Relaxed structures from a DFT study of Lu on Hf's site next to Zr on Hf's site in HfO2 (P21/c)

They can include metastable forms, forms that only their symmetry keeps from distorting, and reference structures, such as a clean host or a free molecule. Many lattices were held, and may come from another functional. Learned potentials proposed many of the starting structures, and made any amorphous part.

A supercell with the defect (46 Hf, 1 Lu, 96 O and 1 Zr atoms, charge +1, net moment 2 μB), relaxed in HSE06:
144
Lattice="-4.2489 10.3633 -5.2169 4.2489 10.3633 5.2169 11.0918 -5.1816 -5.2374" pbc="T T T"
Lu 7.644 5.275 -8.916
O 6.128 6.57 -7.897
O 6.635 9.079 -7.755
O 6.573 3.779 -7.692
O 8.492 11.248 -7.083
O 8.472 0.864 -7.047
O 3.35 6.046 -7.035
O 8.499 6.063 -6.782
Hf 5.055 10.162 -6.769
Hf 5.058 4.961 -6.744
Hf 7.291 2.354 -6.312
Hf 2.189 7.559 -6.319
Zr 7.224 7.632 -6.334
O 9.031 3.446 -6.057
O 9.021 -1.712 -6.043
O 3.892 3.458 -6.02
O 3.913 8.638 -6.034
O -1.216 8.654 -6.004
O 9.001 8.689 -6.01
O 10.862 -3.892 -5.395
O 10.855 1.245 -5.352
O 5.723 11.612 -5.351
O 10.851 11.585 -5.358
O 5.727 1.243 -5.346
O 0.626 6.448 -5.341
O 5.732 6.432 -5.301
O 10.897 6.434 -5.348
O 0.611 11.642 -5.325
O 6.201 3.907 -5.111
O 1.106 9.122 -5.115
O 6.207 9.098 -5.109
O 8.152 6.757 -4.574
O 8.043 12.035 -4.461
O 8.041 1.711 -4.435
O 2.926 6.906 -4.427
O 2.926 12.092 -4.433
O -2.151 12.19 -4.307
Hf 9.756 -2.38 -4.165
Hf 9.751 2.803 -4.161
Hf 9.825 8.004 -4.172
Hf 9.725 13.138 -4.162
Hf 4.631 2.792 -4.145
Hf -0.46 8.006 -4.132
Hf 4.63 7.98 -4.135
Hf -0.325 13.228 -4.126
Hf 4.652 13.175 -4.15
Hf 6.86 0.21 -3.714
Hf 11.974 0.225 -3.725
Hf 6.831 5.341 -3.703
Hf 1.755 5.404 -3.712
Hf 12.001 5.398 -3.708
Hf 1.769 10.578 -3.694
Hf 6.861 10.569 -3.699
Hf 11.993 10.587 -3.717
Hf 6.869 15.757 -3.715
O 8.575 -0.874 -3.432
O 3.473 4.309 -3.417
O 8.564 4.281 -3.424
O 8.544 9.394 -3.406
O 3.481 9.502 -3.424
O -1.528 9.573 -3.386
O 3.483 14.677 -3.415
O 8.584 14.672 -3.427
O 10.428 6.519 -2.755
O 10.408 11.66 -2.753
O 5.298 1.336 -2.726
O 10.415 1.343 -2.75
O 0.192 6.519 -2.728
O 5.303 6.508 -2.727
O 0.22 11.723 -2.711
O 5.308 11.693 -2.739
O 5.309 16.883 -2.74
O 5.784 -1.331 -2.509
O 0.672 3.853 -2.511
O 5.786 3.853 -2.508
O 10.884 3.854 -2.525
O 0.726 9.022 -2.484
O 5.776 9.021 -2.504
O 10.903 9.025 -2.532
O 0.688 14.235 -2.506
O 5.788 14.205 -2.512
O 7.653 6.12 -1.908
O 7.607 0.879 -1.83
O 2.502 6.049 -1.827
O 12.732 6.056 -1.837
O 2.515 11.233 -1.813
O 7.625 11.239 -1.843
O 2.514 16.43 -1.813
O 2.484 0.874 -1.733
Hf 9.336 4.972 -1.56
Hf 9.33 10.132 -1.551
Hf 4.216 -0.215 -1.52
Hf -0.906 4.974 -1.537
Hf 4.209 4.973 -1.538
Hf -0.823 10.117 -1.493
Hf 4.222 10.146 -1.53
Hf -0.902 15.331 -1.529
Hf 4.232 15.336 -1.538
Hf 1.298 2.418 -1.135
Hf 6.45 2.378 -1.102
Hf 11.537 2.371 -1.116
Hf 1.342 7.542 -1.088
Hf 6.443 7.563 -1.1
Hf 11.556 7.552 -1.107
Hf 1.355 12.737 -1.086
Hf 6.435 12.732 -1.098
Hf 1.317 17.924 -1.083
O 3.06 3.463 -0.79
O 8.146 3.487 -0.816
O 13.219 3.472 -0.821
O 3.054 8.638 -0.806
O 8.14 8.67 -0.786
O 3.056 13.832 -0.814
O 4.886 6.446 -0.123
O 9.988 6.438 -0.14
O 4.876 11.618 -0.128
O 0.258 3.912 0.105
O 10.46 3.919 0.092
O 5.393 3.956 0.098
O 0.248 9.094 0.113
O 5.359 9.113 0.111
O 10.467 9.101 0.087
O 0.252 14.276 0.104
O 5.359 14.293 0.098
O 0.165 19.388 0.053
O 2.093 6.872 0.782
O 7.206 6.896 0.768
O 12.3 6.892 0.773
O 2.089 12.083 0.795
O 7.172 12.071 0.802
O 2.052 17.303 0.82
Hf 3.794 7.986 1.074
Hf 8.905 8 1.071
Hf 3.793 13.173 1.064
Hf 6.038 5.43 1.526
Hf 5.999 10.566 1.528
O 2.579 4.227 1.803
O 2.615 9.482 1.808
O 7.717 9.493 1.828
O 2.621 14.684 1.793
O 4.443 6.515 2.485
O 4.456 11.707 2.475
O 4.925 9.032 2.712
Hf 3.348 10.138 3.692
